Within HSE06 hybrid DFT, Mg₃S₄Zn [P-43m] is found to have a formation energy of -1.26 eV per atom. O₄TiW [C2/m] was studied in PBEsol+DMFT, where its largest lasting moment of a d shell in the paramagnet equals 0.071 μB, its largest instantaneous moment of a d shell equals 1.203 μB and its mass enhancement of the quasiparticles equals 1.035. Within PET-OMat-S (machine-learned potential), CuLaSTe [R-3m] is found to have a formation energy of -1.23 eV per atom. Within PBEsol+DMFT, TiMn2Se6 [P-3m1] (on the lattice of TiMn2S6) is found to have a largest lasting moment of a d shell in the paramagnet of 2.580 μB and a largest instantaneous moment of a d shell of 2.946 μB. AgBaLuS₃ [Cmcm] was studied in HSE06 hybrid DFT, where its calculated smallest direct gap equals 2.801 eV. CsLa₂O₄Rb [P-6m2] (uniaxial [1-100] strain of -3%, laterally clamped) was studied in HSE06+BSE, where its reflectance at 589 nm equals 12.03 % and its refractive index at 589 nm equals 2.062. F₅InMg [Immm] was studied in MS2, where its volume equals 13.8 Å³ per atom. Within MVS, Ag₂GaSbSe₄ [Aem2] is found to have a hole mass (harmonic mean over directions) of 0.849 m_e.